We ran r2SCAN+U on CdNi2O4 (#141) and found that its volume is 11 Å³ per atom.
When Rh3Te8 (#148) is calculated with r2SCAN meta-GGA, the volume is 25 Å³ per atom.
We ran r2SCAN meta-GGA on Pt2MoO7 (P21/c) and found that its volume is 11 Å³ per atom.
When Co5Si3 (Cmmm) is calculated with r2SCAN meta-GGA, the volume is 10 Å³ per atom.